Computed values

Within HSE06, the (10-11) surface plane of Ti4C [R-3m, #166] (5.1 Å film) is found to have a work function of 3.78 eV. Within r2SCAN+D3(BJ), the (10-10) surface plane of Ca3RhIn3Ge2 [P-62m, #189] (6.3 Å film) is found to have a surface energy of 1.19 J/m2. ordered ZrSb0.5P0.5 [P63/mmc, #194] was studied in PBEsol, where its formation energy equals -1.23 eV/atom. Within PBEsol, the (100) surface of CrIr2Rh [I-4m2] (5.6 Å film) is found to have a work function of 5.05 eV. Within HSE06, a neutral Te-on-Sn antisite in Pb2Sn2Se3Te [Pmmm] (32-atom cell, from the pure elements) (remark: doubtful: it includes the strain energy of another functional's geometry) is found to have a formation energy of 1.71 eV. Within r2SCAN, the (11-20) surface plane of ZrNb3CN3 [P3m1, #156] (7.6 Å film) is found to have a calculated band gap of 0.00 eV. Within N12, the (111) surface plane of CdO [Pm-3n, #223] (7.2 Å film) is found to have an ionization potential of 5.69 eV. Within r2SCAN, the (100) surface of Ni3In [I4/mmm] (3.8 Å film) (remark: doubtful) is found to have a work function of 4.53 eV. Within LDA, a (11-20) film of Pt7Ni2 (about 7 Å thick ({211} on the underlying cubic axes), with Ir for the outermost Pt) is found to have a work function of 5.57 eV. Within HISS, the (001) surface plane of CoGa2 [Cmcm, #63] (17.2 Å film) is found to have a calculated band gap of 0.00 eV. Within mBEEF, the (11-20) surface of YZrN2 [R-3m] (13.2 Å film) is found to have a density of states within about 0.2 eV of the Fermi level of 0.346 states/eV per atom. A neutral Ni-on-Fe antisite in FeRhNi2 [P4/mmm, #123] (32-atom cell) was studied in r2SCAN, where its mean outward shift of the defect site's first shell of neighbours equals -0.010 Å and its largest shift of a host atom equals 0.013 Å. Ca2Zn2PS2Cl [Imm2, #44] was studied in r2SCAN, where its volume equals 21.6 Å³/atom. A neutral missing Te atom (next to 3 Mo) in WMo3S4Te4 [Pmm2, #25] (24-atom cell, from the pure elements) was studied in vdW-DF2 (remark: doubtful: it includes the strain energy of another functional's geometry), where its formation energy equals 1.32 eV. The (010) surface plane of V2Se3 [P21/m, #11] (9.8 Å film) was studied in r2SCAN, where its electron affinity equals 4.94 eV. The (0001) surface plane of Pt2In3 [P-3m1, #164] (5.5 Å film) was studied in r2SCAN, where its mean distance to the nearest neighbour equals 2.773 Å, its distance between the film's outermost nuclei equals 3.743 Å and its shortest distance between two atoms equals 2.754 Å. Within BEEF-vdW, Nb substituting for V (next to 8 Ni and 4 V) in V3Ni5 [Pbam] (1 in 12) is found to have a density of states within about 0.4 eV of the Fermi level of 1.065 states/eV per atom. Within rev-vdW-DF2, the (10-10) surface plane of LaRh2 [P63/mmc, #194] (4.6 Å film) is found to have a density of states within about 0.2 eV of the Fermi level of 1.391 states/eV per atom. Be2GeSiAs3P [P1] was studied in HSE06, where its calculated band gap equals 1.32 eV. Within PBEsol+SOC, a Cl-on-Te substitution (site 2 of 2) in ScTe [P63/mmc, #194] (1 in 16) is found to have a density of states within about 0.4 eV of the Fermi level of 0.707 states/eV per atom. Within r2SCAN, the (111) surface plane of Tl2PtCl6 [Fm-3m, #225] (16.8 Å film) is found to have an electron affinity of 5.14 eV. Within MS1, the (100) surface plane of Ru2CuAl3 [Pmma, #51] (10.4 Å film) (remark: doubtful: it includes the strain energy of another functional's geometry) is found to have a surface energy of 2.22 J/m2. Within HSE06, a neutral missing Pt atom (next to 6 In, 4 Pd and 2 Pt) in PtPdIn [C2/m, #12] (36-atom cell, from the pure elements) (remark: doubtful: it includes the strain energy of another functional's geometry) is found to have a formation energy of 1.53 eV. The (100) surface of Mg3ZnO4 [Imm2] (8.7 Å film) was studied in mBEEF (remark: doubtful: it includes the strain energy of another functional's geometry), where its surface energy equals 1.24 J/m2. Within HSE06, the (10-11) surface plane of KCaBr3 [R-3, #148] (12.5 Å film) is found to have a calculated smallest direct gap of 5.250 eV. A neutral Sr vacancy (10-fold site) in Sr3AlO4H [I4/mcm] (36-atom cell) was studied in rVV10 (remark: doubtful: the moment doesn't fit the electron count, so bands are partly filled on this k-mesh), where its net spin moment of the cell equals 1.783 μB and its largest spin moment on one atom equals 0.140 μB. A Pt-on-Cu substitution in wurtz-stannite MgCu2SiS4 (25% Pt) was studied in LDA, where its calculated widest gap near the Fermi level equals 1.575 eV and its calculated gap between filled and empty levels equals 0.000 eV. As measured, undoped MgCu2SiS4 (orthorhombic, Pmn21) has a band gap of 3.2 eV. The (110) surface of Pt5Cu [C2/m] (10.7 Å film) was studied in r2SCAN+SOC (remark: doubtful: it includes the strain energy of another functional's geometry), where its surface energy equals 1.95 J/m2. A neutral missing Zr atom in full-Heusler ZrFe2Si (32-atom cell, from the pure elements) was studied in PBEsol (remark: doubtful), where its formation energy equals 3.90 eV. Zn2Ge2TeSe [Pm] was studied in WC, where its calculated band gap equals 0.00 eV. The (10-11) surface plane of HfNiSi [R-3m, #166] (7.0 Å film) was studied in r2SCAN, where its work function equals 4.09 eV. Within HSE06, a (10-10) film of MgPdGa (about 8 Å thick (on the ordered crystal's own axes)) is found to have a density of states within about 0.2 eV of the Fermi level of 0.300 states/eV per atom.